Simulation summary

Calculations on n-type carriers in Ba2NCl (R-3m, #166) with HSE06 + spin-orbit coupling yield a 600 K Seebeck coefficient when doped to 1e+18 carriers per cubic centimeter of -618 μV K⁻¹, a 600 K Seebeck coefficient when doped to 1e+19 carriers per cubic centimeter of -420 μV K⁻¹, a 600 K Seebeck coefficient when doped to 1e+20 carriers per cubic centimeter of -228 μV K⁻¹ and a 600 K Seebeck coefficient when doped to 1e+21 carriers per cubic centimeter of -77 μV K⁻¹.
With r2SCAN+rVV10, we obtain for AgPb4O4Cl (P4/n, #85) (T/K = 300) a frequency at 50% cumulative lattice thermal conductivity of 21 1/cm and a frequency at 90% cumulative lattice thermal conductivity of 57 1/cm.
With r2SCAN+U, we obtain for Ba2La2NiTe2O12 (R-3) (at 600 K) a κ_L of 1.6 W m⁻¹ K⁻¹, a lattice thermal conductivity without isotope scattering of 1.6 W m⁻¹ K⁻¹, a lattice thermal conductivity including grain-boundary scattering (100 nm grains) of 1.4 W m⁻¹ K⁻¹, a lattice contribution to the thermal diffusivity of 0.57 mm²/s, a C_V per unit volume of 2.83 MJ/(m³ K) and an anharmonic phonon linewidth as a percentage of phonon frequency (weighted by heat capacity) of 5.8.
With r2SCAN meta-GGA, we obtain for Rb2NaRhH6 (P-3m1, #164) an rms displacement of Rb along c at 298 K of 0.194 angstrom, an rms thermal displacement of Rb atoms normal to the c axis at 298 K of 0.151 angstrom, an rms displacement of Na along c at 298 K of 0.128 angstrom, an rms thermal displacement of Na atoms normal to the c axis at 298 K of 0.181 angstrom, an rms displacement of Rh along c at 298 K of 0.123 angstrom and an rms thermal displacement of Rh atoms normal to the c axis at 298 K of 0.126 angstrom.
With r2SCAN meta-GGA, we obtain for In3AlN4 (Cm) an rms displacement of In along the a axis at 298 K of 0.070 angstrom, a square root of the b-axis mean-square displacement of In at 298 K of 0.069 angstrom, an rms displacement of In along c at 298 K of 0.069 angstrom, an rms displacement of Al along the a axis at 298 K of 0.065 angstrom, a square root of the b-axis mean-square displacement of Al at 298 K of 0.068 angstrom and an rms displacement of Al along c at 298 K of 0.065 angstrom.
With r2SCAN+rVV10, we obtain for KNdGeS4 (P21, #4) an average self-force constant of K of 25 N/m, an average self-force constant of Nd of 126 N/m, an average self-force constant of Ge of 284 N/m and an average self-force constant of S of 125 N/m.
Calculations on valence-band holes in Ca3Ga5 (Cmcm, #63) with HSE06 + spin-orbit coupling yield a 600 K Seebeck coefficient when doped to 1e+18 carriers per cubic centimeter of 12 μV K⁻¹, a 600 K Seebeck coefficient when doped to 1e+19 carriers per cubic centimeter of 12 μV K⁻¹, a 600 K Seebeck coefficient when doped to 1e+20 carriers per cubic centimeter of 12 μV K⁻¹ and a 600 K Seebeck coefficient when doped to 1e+21 carriers per cubic centimeter of 9 μV K⁻¹.
With r2SCAN + spin-orbit coupling, we obtain for holes in Ca2Bi2O2S3 (C2/m) a 900 K Seebeck coefficient when doped to 1e+18 carriers per cubic centimeter of 651 μV K⁻¹, a 900 K Seebeck coefficient when doped to 1e+19 carriers per cubic centimeter of 454 μV K⁻¹, a 900 K Seebeck coefficient when doped to 1e+20 carriers per cubic centimeter of 262 μV K⁻¹ and a 900 K Seebeck coefficient when doped to 1e+21 carriers per cubic centimeter of 112 μV K⁻¹.